Calculated properties

compound & system & method & remark & initial-state In 1s binding-energy shift (relative to its element's mean in the defect-free film) [eV] & initial-state In 1s binding-energy shift (relative to the same atom without the defect) [eV] \\
\hline
InGaZnO$_{4}$ (amorphous) & In atom (with a share of the trapped electrons; neighbours O at 2.12, 2.15 and 2.19 Å; nearest metal Zn at 2.63 Å; 3.6 Å from the defect) at interstitial H (charge -1; as a hydroxyl; nearest metals Ga at 2.2 Å, Zn at 2.4 Å, Ga at 2.4 Å, In at 2.9 Å and Ga at 3.0 Å) & r²SCAN & not checked against measurements; a learned potential made the glass; metals trap two of the electrons, and in HSE06 such forms are almost never as stable as charge +1; includes a lasting rearrangement of the glass; without the cell's charged background, about 0.2 eV higher per unit of positive charge; with the core hole its sign may differ & 0.12 & 0.09 \\